DFT results

1. orthorhombic Lu₂CaBaO₅ (Cmcm, no. 63): r2SCAN with spin-orbit coupling r²SCAN spin-splitting energy ΔE at the VBM 0.000 meV, Rashba parameter at the VBM (r2SCAN) 0.00 eV Å, r2SCAN spin splitting at the conduction band minimum 0.000 meV, α_R (CBM, r2SCAN) 0.00 eV Å, valley splitting energy at the top of the valence band with the r2SCAN meta-GGA 0.000 meV
2. Li2MgHgSb2 (P-4m2): r2SCAN+rVV10 total magnetic moment per atom 0.00 Bohr magnetons per atom
3. cubic double perovskite AlSr₂SbO₆: r2SCAN mean atomic volume 11.7 A^3/atom
4. tetragonal Ga₂La₂SrO₇ (I4/mmm, no. 139): PBE0 total magnetic moment per atom 0.00 Bohr magnetons per atom
5. tetragonal Cr₂CsCl₄F₃ (I4₁/amd, no. 141): r2SCAN+U+rVV10 E_form -2.16 eV atom⁻¹
6. orthorhombic Fe₂Ti₂GeSi (Pmc2₁, no. 26): r2SCAN E_form -0.58 eV atom⁻¹
7. orthorhombic PaInF₆ (Cmme, no. 67): r2SCAN mean atomic volume 17.8 A^3/atom
8. monoclinic WNa₂Cl₆ (P2₁/c, no. 14): r2SCAN+rVV10 E_form -1.56 eV atom⁻¹